First-principles data

We ran r²SCAN on LuSmIn2 (Fm-3m) (remark: not the ground state) and found that its electronic density of states near the Fermi level (within about 0.2 eV) is 2.270 states/eV per atom, its average electron speed at the Fermi level is 1.394 10⁵ m/s, its spin polarization near the Fermi level is 78.54 % and its maximum site-projected spin moment is 5.708 Bohr magnetons.